LDA+SOC run on elpasolite InNaRb₂F₆ finished: formation energy = -2.9 eV per atom
r²SCAN run on BaSe₃ in Cmcm finished: bulk modulus = 20 GPa
HSE run on Mo₂CrNa₃O₆ in C2/m (remark: not the ground state) finished: formation energy = -1.7 eV per atom
optB88-vdW run on GaSb in P4₂/mnm finished: volume = 32 Å³ per atom
DD-RSH-CAM run on Sn₃S₂Se₄ in P3m1, [0001] axis strained by +1%, remaining dimensions unchanged finished: computed band gap = 1.5 eV
PET-OMAD-S (machine-learned potential) run on SnGeSi in C2/m, (100) plane strained biaxially by -0.8% (remark: without LO-TO splitting) finished: highest zone-center phonon = 439 cm⁻¹
r2SCAN+D3(BJ) run on PH₄Br in P4/nmm, [100]–[001] shear strain: +3% finished: computed band gap = 4.6 eV
AM05 run on Ir₂HfMg in Fm-3m finished: density of states within about 0.2 eV of the Fermi level = 0.093 states/eV per atom
r2SCAN+D3(BJ)-ATM run on RbIBr₂ in R-3m finished: volume = 37 Å³ per atom
r²SCAN run on AlIn₆As₇ in I-4m2, with the lattice vectors of In₆AlP₇ finished: computed band gap = 0.9 eV
RPA@r2SCAN run on TlMgKF₄ in I4mm finished: formation energy = -3.0 eV per atom
GGA-PBEsol run on Ga₂MgGeN₄ in I-42m, uniaxial [001] strain of -0.5% finished: lowest optical phonon at the zone centre (negative if imaginary) = 201.9 cm⁻¹
PBEsol+SOC run on Cu2SiO4 in I-42d finished: magnetic moment = 0.2 μB per atom
PET-MAD-S 1.6 (machine-learned potential) run on InZr₄AlC₂ in P-6m2 finished: formation energy = -0.8 eV per atom
ωB97X run on AgLi₂PSe₂S₂ in Fmm2 (remark: doubtful: it includes the strain energy of another functional's geometry) finished: energy of mixing from Li2AgPS4 and Li2AgPSe4 in the I-42m structure = 4.939 meV/atom
HSE03 run on CrTa₅ in P-3m1 finished: elastic constant C33 = 253.9 GPa, elastic constant C44 = 80.46 GPa, Poisson's ratio (Hill average) = 0.379, longitudinal speed of sound in a polycrystal = 4.184 km/s, transverse speed of sound in a polycrystal = 1.847 km/s, elastic Debye temperature = 241.1 K